DFT results

According to WC, rhombohedral YPd4Cu2Ga (#166) has a density of states within about 0.2 eV of the Fermi level of 0.440 states/eV per atom. At the PET-OMat-S (machine-learned potential) level, rhombohedral La4Ag2InGa (#166) shows a shear modulus (Hill average) of 13.79 GPa, a Young's modulus (Hill average) of 37.68 GPa, an elastic constant C11 of 67.77 GPa, an elastic constant C12 of 42.11 GPa, an elastic constant C13 of 30.25 GPa and an elastic constant C33 of 80.37 GPa. According to DFT (r2SCAN), tetragonal PtTa2O6 (#136) has a density of 10.00 g/cm³, a mean distance to the nearest neighbour of 2.001 Å, a lattice constant a of 4.826 Å, a lattice constant c of 9.310 Å and a mean distance from the Pt site to its 6 nearest neighbours of 2.210 Å. According to r²SCAN-L, trigonal RuCoPbO6 (#163) (remark: doubtful: it includes the strain energy of another functional's geometry) has a formation energy of -1.16 eV/atom. According to rev-vdW-DF2, orthorhombic GaAlSe3 (#36) (-1% uniaxial strain along [001]) has a hole mass (harmonic mean over directions) of 0.627 m_e, an energy relative to the unstrained cell of 0.847 meV/atom and a uniaxial stress, positive in tension of -1.112 GPa. According to PBEsol+SOC, AlNiO3 (R3c) has a magnetic moment of 0.20 μB/atom. At the DFT-PBEsol level, Sr2ScO3F (P4/nmm) shows an electron effective mass of 0.45 m_e. According to PET-OMAD-S (machine-learned potential), tetragonal BeCu2TiSe4 (#121) (remark: without LO-TO splitting) has a highest zone-center phonon of 445 cm-1. According to LDA (VWN), LuNi2 Laves phase (#227) has a calculated band gap of 0.00 eV. According to DFT-PBEsol, hexagonal BaPb5 (#191) has a calculated band gap of 0.00 eV. At the DFT-PBEsol level, trigonal MnIr3Al2 (#164) (spins up-up-down-down) shows a magnetic moment of 0.00 μB/atom. At the MACE-MPA-0 (machine-learned potential) level, NaBiTi2O6 (P4mm) shows a volume of 13.6 Å³/atom. According to hybrid DFT (HSE06), tetragonal Pd3Ag2 (#123) has a volume of 15.9 Å³/atom. According to DFT (r2SCAN), monoclinic Cu2GeS3 has a volume of 18.3 Å³/atom. At the MGGAC level, monoclinic Ga3AlN3P (#6) shows a calculated band gap of 0.69 eV. According to DFT (r2SCAN), tetragonal La2Ir3RhGe4 (#115) (at 10 GPa) (remark: doubtful: the k-mesh, or the interpolation on it, may be too coarse) has a density of states within about 0.2 eV of the Fermi level of 0.511 states/eV per atom. According to DFT (r2SCAN), Ni2Cu4In7Sn (Pm) has a calculated band gap of 0.00 eV. According to MACE-MPA-0 (machine-learned potential), rhombohedral KDyTe2 (#166) (remark: without LO-TO splitting) has a highest zone-center phonon of 142 cm-1. At the DFT (r2SCAN) level, tetragonal La4PSe3 (#139) (+1.5% biaxial strain in the (001) plane) shows a strain normal to the (001) plane of -0.369 %. At the sX-LDA level, tetragonal In3Ga2As3Sb2 (#119) (-0.8% uniaxial strain along [100]) shows a calculated band gap of 0.00 eV. According to hybrid DFT (HSE06), Sr2TiRuO6 (P4/mmm) (P4/mmm order with 33% unlike pairs) has a density of states within about 0.4 eV of the Fermi level of 0.289 states/eV per atom. As measured, HgS (sphalerite, F-43m) has an electron mass of 0.045 m_e. At the r²SCAN+D3(BJ) level, alpha-HgS (remark: doubtful: two programs disagree under rev-vdW-DF2) shows an electron effective mass of 0.59 m_e. At the DFT-PBEsol level, MnFe8Pd2Ni (Pmm2) (remark: doubtful) shows a density of states within about 0.4 eV of the Fermi level of 1.121 states/eV per atom, a spin polarisation near the Fermi level of -21.48 % and a largest spin moment on one atom of 2.656 μB. According to HSE06+D3, trigonal TiSn3SSe7 (#156) (+1.5% biaxial strain in the (0001) plane, other dimensions held) has a calculated smallest direct gap of 1.044 eV, an energy relative to the unstrained cell of 5.118 meV/atom and a mean in-plane stress, positive in tension of 2.014 GPa.